GaAl6P6As in R3m, neutral P vacancy (site 2 of 6), 42-atom cell / HISS (remark: doubtful) / calculated widest gap near the Fermi level 0.904 eV / net spin moment of the cell 0.500 μB / largest spin moment on one atom 0.055 μB
Sb₂S₃, two-dimensional structure / HSE03 / calculated widest gap near the Fermi level 1.857 eV / calculated gap between filled and empty levels 1.857 eV
Zn7S6Te in R3m, neutral Te-on-Zn antisite (site 7 of 7), 42-atom cell / r²SCAN0 / calculated widest gap near the Fermi level 1.854 eV / calculated gap between filled and empty levels 1.854 eV
Ge₃Si₂ in I4₁/amd / r2SCAN meta-GGA / calculated widest gap near the Fermi level 0.599 eV / calculated gap between filled and empty levels 0.599 eV [observed: Si0.4Ge0.6 (alloy, amorphous): optical gap 1.53 eV (film, hydrogenated (about 10 at.% H), E04 gap (absorption 10^4 cm-1), photothermal deflection spectroscopy)]